First-principles data

r2SCAN run on AgAuSn2 in P4/mmm, on the lattice of AgInSn2 finished: frequency of the lowest Γ-point optical mode (negative values denote imaginary frequencies) = -39.87 cm⁻¹